Calculated properties

crystal	system	method	remark	result
Mo(CO)(NO) on the (321) surface of molybdenum	-	optB88-vdW//rev-vdW-DF2	the same calculation in rev-vdW-DF2 missed its lab check; some starts fell apart, so it may be short-lived	ΔEf (vs. Mo(s), CH4(g), H2O(g), NH3(g), H2(g)) 0.92 eV
Me-amd adsorbed on Ru(0001) precovered with 9.8 O per nm²	1.02 nm² cell, Me-amd: N,N'-dimethylacetamidinate	optB88-vdW//rev-vdW-DF2	the same calculation in rev-vdW-DF2 missed its lab check on clean surfaces	formation energy referenced to gas-phase CH4, NH3 and H2 2.84 eV; E_ads − E_ads(clean surface), positive if weaker 0.36 eV
Ta((CH3)3CNH)(NH2) adsorbed on N-terminated ε-TaN(10-11)	-	RPBE//rev-vdW-DF2	the same calculation in rev-vdW-DF2 missed its lab check	formation energy referenced to solid Ta and gas-phase CH4, NH3 and H2 2.18 eV
an O vacancy near the interface of amorphous Al2O3 on amorphous InGa3Zn2O8	0.4 Å into the amorphous Al2O3 from interface 2, at a site bonded to 2 Al + 1 Ga + 1 In, Fermi level at the VBM of amorphous InGa3Zn2O8, against O2 molecules	HISS	one site in one model; includes a wider rearrangement of the stack; not converged with the cell's size; a lower structure may be missing; not checked against measurements	formation energy for a defect charge of +2 -3.11 eV
incoming O atom adsorbed on Ir(111) with 3.9 C per nm² already on the surface	1.03 nm² cell	rev-vdW-DF2	this method missed its lab check on clean surfaces; the search may have missed a lower arrangement of the layer	E_f (vs. H2O(g), H2(g)) 0.89 eV; E_ads − E_ads(clean surface), positive if weaker 0.44 eV
V_O near the interface of amorphous HfO2 deposited on monolayer WS2	6.1 Å into the amorphous HfO2 from interface 1, at a site bonded to 3 Hf, Fermi level at the VBM of monolayer WS2, against O2 molecules	HSE06+D3(BJ)	one site in one model; includes a wider rearrangement of the stack; not converged with the cell's size; a lower structure may be missing; not checked against measurements	formation energy for a defect charge of +2 1.08 eV
cyclo[CCHCHCHCH] adsorbate on the Si-terminated (111) surface of CoSi2	-	optB88-vdW//rev-vdW-DF2	the same calculation in rev-vdW-DF2 missed its lab check	E_f (vs. CH4(g), H2(g)) 5.64 eV
CCHCHC adsorbed on Al-terminated γ-TiAl(110)	-	RPBE//rev-vdW-DF2	the same calculation in rev-vdW-DF2 missed its lab check	E_f (vs. CH4(g), H2(g)) 5.36 eV
F on O's site in amorphous In-Ga-Zn oxide (In:Ga:Zn = 4:2:3)	at an O site originally bonded to Ga at 1.83 Å, Zn at 2.03 Å, In at 2.18 Å, Fermi level at the conduction band minimum, against ½F2 and ½O2	HSE06	a learned potential made the glass; not checked against measurements; one site in one model	energy of formation for charge state +1 -1.12 eV; energy of formation for charge state -1 1.08 eV
N on O's site in amorphous In-Ga-Zn oxide (In:Ga:Zn = 2:2:1)	mean over 4 sites with 1 In + 2 Ga around the defect's anion, Fermi level at the conduction band minimum, against ½N2 and ½O2	HSE06	a learned potential made the glass; not checked against measurements, and a related check on crystals missed; a single hole may be bound too weakly	energy of formation for charge state 0 4.71 eV
CH2C adsorbed on the Al/Ir termination of IrAl(110)	-	r2SCAN+rVV10//rev-vdW-DF2	the same calculation in rev-vdW-DF2 missed its lab check	E_f (vs. CH4(g), H2(g)) 2.52 eV
SiHI(ads) on the mixed Mo–Si termination of tetragonal MoSi2(110)	-	rev-vdW-DF2	this method missed its lab check; some starts fell apart, so it may be short-lived	formation energy referenced to gas-phase SiH4, HI and H2 -2.03 eV
C2H5 adsorbed on the silicon-terminated (021) face of the C49 polymorph of TiSi2 (a axis shortest, b axis longest)	-	r2SCAN+rVV10//rev-vdW-DF2	the same calculation in rev-vdW-DF2 missed its lab check	E_f (vs. CH4(g), H2(g)) 0.41 eV
AlH2Cp adsorbed on Al/Ni-terminated NiAl(110)	-	rev-vdW-DF2	this method missed its lab check; some starts fell apart, so it may be short-lived	formation energy (against AlH2Cp(g)) -2.07 eV; formation energy, ΔE_form, using solid Al, CH4 gas and H2 gas as references 4.51 eV
N2 as a molecular interstitial in an amorphous oxide with cation composition In:Ga = 1:5	at a site beside a void where it rests at charge 0 as an N2 molecule, with N bonded to no metal, and N bonded to no metal, Fermi level at the conduction band minimum, against N2 gas	r²SCAN	a learned potential made the glass; not checked against measurements; without dispersion; one site in one model	energy of formation for charge state 0 1.03 eV
BF2 on the (111) surface of platinum	-	rev-vdW-DF2	this method missed its lab check	formation energy referenced to gas-phase HF, BH3 and H2 -3.86 eV
an O vacancy near the interface of SiO2 on the polar faces of GaN	2.5 Å into the amorphous SiO2 from interface 1, the Ga face, (0001), of GaN against SiO2, at a site bonded to 2 Si, Fermi level at the VBM of GaN, against O2 molecules	HISS	one site in one model; a lower state of another sort isn't counted; the defect moves or rebonds away from this site; a charge may be bound only by the small cell; not checked against measurements	formation energy for a defect charge of +2 1.36 eV
CHCHCHCCHC adsorbed on Rh(111)	-	optB88-vdW//rev-vdW-DF2	the same calculation in rev-vdW-DF2 missed its lab check	E_f (vs. CH4(g), H2(g)) 6.13 eV
one excess H2O in molecular or dissociated (2 OH) form in a-InGaZnO (In/Ga/Zn = 2/3/1)	at a site beside a void where it rests at charge 0 as two hydroxyls, with O bonded to In at 2.09 Å, In at 2.21 Å, and O bonded to Zn at 1.94 Å, In at 2.14 Å, Fermi level at the conduction band minimum, against water vapour	DD-PBE0	a learned potential made the glass; not checked against measurements, and a related check on crystals missed; without dispersion; one site in one model	energy of formation for charge state 0 -0.77 eV
a-Ga-Zn-O (Ga:Zn = 5:1) containing an O_i defect	at a site where it rests at charge 0 as a peroxide ion, with O bonded to Ga at 1.90 Å, Ga at 2.23 Å, Zn at 2.36 Å, and O bonded to Ga at 1.96 Å, Ga at 2.08 Å, Fermi level at the conduction band minimum, against ½O2	r²SCAN	a learned potential made the glass; not checked against measurements, and a related check on crystals missed; one site in one model	energy of formation for charge state 0 1.08 eV; energy of formation for charge state -2 -2.08 eV
O-site F dopant in amorphous InGaZnO (In/Ga/Zn = 2/1/2)	at an O site originally bonded to Ga at 1.82 Å, Ga at 1.85 Å, Zn at 1.98 Å, Fermi level at the conduction band minimum, against ½F2 and ½O2	HSE06	a learned potential made the glass; not checked against measurements; one site in one model; includes a lasting rearrangement of the glass	energy of formation for charge state -1 0.97 eV
SiN(CH3)2 surface species on a NiSi2(111) slab with silicon termination	-	rev-vdW-DF2	this method missed its lab check	formation energy referenced to gas-phase CH4, NH3, SiH4 and H2 0.84 eV
CH2NHCHC on the (111) surface of nickel	-	RPBE//rev-vdW-DF2	the same calculation in rev-vdW-DF2 missed its lab check	formation energy referenced to gas-phase CH4, NH3 and H2 5.09 eV
N_O in low-density a-InGaZnO4 (4.75 g/cm³)	at an O site originally bonded to In at 2.11 Å, In at 2.14 Å, In at 2.26 Å, Fermi level at the conduction band minimum, against ½N2 and ½O2	DD-PBE0	a learned potential made the glass; not checked against measurements, and a related check on crystals missed; a single hole may be bound too weakly; one site in one model	energy of formation for charge state 0 4.50 eV
interstitial O in amorphous In-Zn oxide (In:Zn = 5:1)	at a site where it rests at charge 0 as a peroxide ion, with O bonded to In at 2.24 Å, In at 2.26 Å, In at 2.48 Å, and O bonded to Zn at 1.99 Å, In at 2.16 Å, In at 2.47 Å, Fermi level at the conduction band minimum, against ½O2	DD-PBE0	a learned potential made the glass; not checked against measurements, and a related check on crystals missed; one site in one model	energy of formation for charge state 0 0.65 eV; energy of formation for charge state -2 -1.02 eV
a-Ga-Zn-O (Ga:Zn = 1:1) containing an F_i defect	at a site where it rests at charge -1 as a fluoride ion, with F bonded to Zn at 2.03 Å, Zn at 2.05 Å, Fermi level at the conduction band minimum, against ½F2	HISS	a learned potential made the glass; not checked against measurements; one site in one model	energy of formation for charge state -1 -4.23 eV
one excess H2O in molecular or dissociated (2 OH) form in a-InGaZnO (In/Ga/Zn = 2/1/1)	at a site beside a void where it rests at charge 0 as two hydroxyls, with O bonded to In at 2.15 Å, In at 2.18 Å, In at 2.45 Å, and O bonded to Zn at 1.95 Å, In at 2.11 Å, Fermi level at the conduction band minimum, against water vapour	HSE06	a learned potential made the glass; not checked against measurements, and a related check on crystals missed; without dispersion; one site in one model	energy of formation for charge state 0 -0.64 eV
N2_i molecule in a-In-Ga-Zn-O at an In:Ga:Zn atomic ratio of 1:1:2	at a site beside a void where it rests at charge 0 as an N2 molecule, with N bonded to no metal, and N bonded to no metal, Fermi level at the conduction band minimum, against N2 gas	r²SCAN	a learned potential made the glass; not checked against measurements; without dispersion; one site in one model	energy of formation for charge state 0 0.77 eV
CH2CCHC on the (0001) surface of cobalt	-	RPBE//rev-vdW-DF2	the same calculation in rev-vdW-DF2 missed its lab check	E_f (vs. CH4(g), H2(g)) 6.15 eV
atomic H adsorbed on Al-terminated RuAl(100) precovered with 1.9 tmm per nm²	1.07 nm² cell, tmm: trimethylenemethane	r2SCAN+rVV10//rev-vdW-DF2	the same calculation in rev-vdW-DF2 missed its lab check on clean surfaces	formation energy with H2(g) as the reference state -0.11 eV; E_ads − E_ads(clean surface), positive if weaker -0.01 eV
H2_i molecule in a-In-Ga-Zn-O at an In:Ga:Zn atomic ratio of 1:3:6	mean over sites beside voids, Fermi level at the conduction band minimum, against H2 gas	HISS	a learned potential made the glass; not checked against measurements	ΔEf of undissociated H2 in the 0 charge state 0.09 eV
MoO2(NH)Br2 adsorbed on the Mo/N-terminated (001) surface of β-Mo2N	-	RPBE//rev-vdW-DF2	the same calculation in rev-vdW-DF2 missed its lab check; some starts fell apart, so it may be short-lived	ΔEf (vs. Mo(s), HBr(g), NH3(g), H2O(g), H2(g)) -3.73 eV